First-principles data

tetragonal TiTaAl2 intermetallic (P4/mmm) by PET-OMAD-S (machine-learned potential) -> elastic constant C44 117.8 GPa, Poisson's ratio (Hill average) 0.278, longitudinal speed of sound in a polycrystal 5.495 km/s, transverse speed of sound in a polycrystal 3.045 km/s, elastic Debye temperature 400.2 K
trigonal GaAl2PSb2 (P3m1) by PET-OMAD-S (machine-learned potential) -> elastic constant C44 26.13 GPa, Poisson's ratio (Hill average) 0.280, Vickers hardness (empirical estimate) 4.491 GPa, longitudinal speed of sound in a polycrystal 4.772 km/s, transverse speed of sound in a polycrystal 2.636 km/s, elastic Debye temperature 296.2 K
SrAs (P-62m) by GGA-PBEsol -> elastic constant C44 29.89 GPa, Poisson's ratio (Hill average) 0.256, longitudinal speed of sound in a polycrystal 4.151 km/s, transverse speed of sound in a polycrystal 2.378 km/s, elastic Debye temperature 253.3 K
Sc2Fe (I4/mcm) by PET-OMAD-S (machine-learned potential) -> elastic constant C44 9.71 GPa, Poisson's ratio (Hill average) 0.386, longitudinal speed of sound in a polycrystal 5.073 km/s, transverse speed of sound in a polycrystal 2.187 km/s, elastic Debye temperature 281.6 K
tetragonal ordered Sn0.5Ge0.25Si0.25 (P-4m2) by GFN1-xTB (tight binding) -> elastic constant C44 19.20 GPa, Poisson's ratio (Hill average) 0.389, Vickers hardness (empirical estimate) 2.391 GPa, longitudinal speed of sound in a polycrystal 4.156 km/s, transverse speed of sound in a polycrystal 1.775 km/s, elastic Debye temperature 196.8 K
zircon lutetium orthovanadate by GGA-PBEsol -> elastic constant C44 46.51 GPa, Poisson's ratio (Hill average) 0.334, longitudinal speed of sound in a polycrystal 5.905 km/s, transverse speed of sound in a polycrystal 2.947 km/s, elastic Debye temperature 421.9 K
tetragonal TiPtCoAl intermetallic (P4mm) by GGA-PBEsol -> elastic constant C44 64.23 GPa, Drude plasma energy (mean over directions) 4.098 eV, Drude plasma energy (in the basal plane) 4.696 eV, Drude plasma energy (along c) 2.502 eV, resistivity times mean free path, ρλ (mean over directions) 10.15 10⁻¹⁶ Ω m², resistivity times mean free path, ρλ (in the basal plane) 7.552 10⁻¹⁶ Ω m²
rhombohedral potassium lutetium sulfide (KLuS2) (R-3m) by PET-OMAD-S (machine-learned potential) -> elastic constant C44 27.62 GPa, Poisson's ratio (Hill average) 0.306, longitudinal speed of sound in a polycrystal 3.789 km/s, transverse speed of sound in a polycrystal 2.004 km/s, elastic Debye temperature 231.0 K
tetragonal ordered HgSe0.25Te0.75 (P-4m2) by Stillinger-Weber (force field) -> elastic constant C44 18.53 GPa, Poisson's ratio (Hill average) 0.346, longitudinal speed of sound in a polycrystal 2.820 km/s, transverse speed of sound in a polycrystal 1.367 km/s, elastic Debye temperature 143.7 K
tetragonal Zn3STe2 (I-4m2) by PET-OMAD-S (machine-learned potential) -> elastic constant C44 34.42 GPa, Poisson's ratio (Hill average) 0.292, longitudinal speed of sound in a polycrystal 4.116 km/s, transverse speed of sound in a polycrystal 2.231 km/s, elastic Debye temperature 253.9 K
SiSn (P-6m2), +2.25% biaxial strain in the (0001) plane by GGA-PBEsol -> elastic constant C44 27.51 GPa, energy relative to the unstrained cell 11.10 meV/atom, mean in-plane stress, positive in tension 2.951 GPa, Poisson's ratio (Hill average) 0.227, longitudinal speed of sound in a polycrystal 4.723 km/s, transverse speed of sound in a polycrystal 2.808 km/s
tetragonal WMoRhAl5 intermetallic (P4/mmm) by PET-OMat-S (machine-learned potential) -> elastic constant C44 69.67 GPa, Poisson's ratio (Hill average) 0.315, longitudinal speed of sound in a polycrystal 5.847 km/s, transverse speed of sound in a polycrystal 3.041 km/s, elastic Debye temperature 409.9 K